compound	space group	functional	density of states within about 0.2 eV of the Fermi level [states/eV per atom]
tetragonal CdCu2	I4/mmm	GGA-PBEsol	0.295